DFT results

## orthorhombic BaPd₂Zn₃ (Cmcm, #63)
r2SCAN meta-GGA results
total magnetic moment per atom: 0.00 Bohr magnetons per atom

## monoclinic Na₂MnSe₃ (C2/m, #12)
r2SCAN meta-GGA results
total magnetic moment per atom: 0.00 Bohr magnetons per atom

## tetragonal K₂MgZnF₆ (P4/mmm, #123)
HSE06 hybrid DFT results
total magnetic moment per atom: 0.00 Bohr magnetons per atom

## monoclinic RbAuCl₂ (C2/m, #12)
r²SCAN+rVV10 results
total magnetic moment per atom: 0.00 Bohr magnetons per atom

## orthorhombic Li₄Ag₂Ga (Pmma, #51)
r²SCAN+rVV10 results
total magnetic moment per atom: 0.00 Bohr magnetons per atom

## orthorhombic Cs₂TcMnAs₂ (Pccm, #49)
r²SCAN+rVV10 results
total magnetic moment per atom: 0.00 Bohr magnetons per atom

## orthorhombic CaMgPb (Pnma, #62)
r2SCAN meta-GGA results
total magnetic moment per atom: 0.00 Bohr magnetons per atom

## triclinic Na₃CoO₃ (P-1, #2)
DFT (PBE) results
total magnetic moment per atom: 0.00 Bohr magnetons per atom